Computed values

ZnCd2HgS3Se [Pm] by MS0 -> directionally averaged hole effective mass (harmonic mean) 0.254 m_0, formation energy referenced to the Amm2 phases of Cd$_3$HgS$_3$Se and Zn$_3$HgS$_3$Se 16.96 meV/atom
tetragonal PdNiGe [P4/nmm, no. 129], +1% uniaxial deformation along [001], cell otherwise fixed by rMS-RPBEl -> electronic density of states near the Fermi level (within about 0.2 eV) 0.176 states/eV per atom, energy difference ΔE with respect to the unstrained lattice 1.363 meV/atom, uniaxial stress (+ tensile, − compressive) 2.828 GPa
rhombohedral SrNiZnGa [R3m, no. 160], keeping the SrAgZnGa lattice by WC -> electronic density of states near the Fermi level (within about 0.2 eV) 0.604 states/eV per atom, mean Fermi speed 4.639 10⁵ m/s
hexagonal Zr$_3$Cu$_3$SiGe$_2$ [P$\bar{6}$2m, no. 189] by PBEsol -> enthalpy of formation -0.63 eV atom⁻¹
Cd2PbS2Se [P1] by r²SCAN -> calculated smallest direct gap 1.509 eV
trigonal ordered Sn$_{0.375}$Ge$_{0.375}$Si$_{0.25}$ [P3m1, no. 156] by HSE06 (remark: without LO-TO splitting) -> top zone-centre optical mode 446 1/cm
Ti2WNbRu4 [P4/mmm, no. 123] by MACE-MPA-0 (machine-learned potential) (remark: doubtful: the cell is unstable against strain in DFT) -> arithmetic mean of the Voigt and Reuss shear moduli 44.12 GPa, Young's modulus (Voigt–Reuss–Hill average) 124.0 GPa, elastic constant C$_{11}$ 293.1 GPa, elastic constant C$_{12}$ 164.3 GPa, elastic constant C$_{13}$ 207.6 GPa, elastic constant C$_{33}$ 230.6 GPa
Cd5S4Se [R3m] by PET-OMat-S (machine-learned potential) -> cell volume per atom 26.9 Å^3/atom
monoclinic Ba$_2$Sr$_2$AsSbI$_2$ [P2/m, no. 10] by MACE-MPA-0 (machine-learned potential) -> arithmetic mean of the Voigt and Reuss shear moduli 13.98 GPa, Young's modulus (Voigt–Reuss–Hill average) 34.05 GPa, Poisson's ratio (Voigt–Reuss–Hill average) 0.218, longitudinal wave velocity of the polycrystalline aggregate 2.948 km s⁻¹, aggregate shear-wave velocity V$_S$ 1.771 km s⁻¹, Debye temperature from elastic constants 167.9 K
Ba2HfS2Te2 [I4/mmm] by HSE06 -> calculated smallest direct gap 0.849 eV
orthorhombic Ru$_3$CoNi$_2$ [Pmmm, no. 47] by PBEsol+DMFT -> long-time d-shell moment in the paramagnet (maximum over sites) 0.529 Bohr magnetons, maximum instantaneous local moment of a d shell 1.577 Bohr magnetons, QP mass enhancement 1.515
Ba2RuAgC [P4/mmm] by r²SCAN -> enthalpy of formation 0.06 eV atom⁻¹